According to r2SCAN+U, NaV3O7 (space group Pmmn) has an atomic volume of 12.5 Å3/atom.

At the a photodiode's simulation (drift-diffusion, with HSE06's gap and AMSET on r2SCAN's bands) level, dithorium oxide phosphate (space group Cmce) (remark: for evenly absorbed light, since the calculation absorbs none) shows a photodiode f_3dB of 0.15 GHz and a saturation photocurrent per unit area of 52.0 A/cm².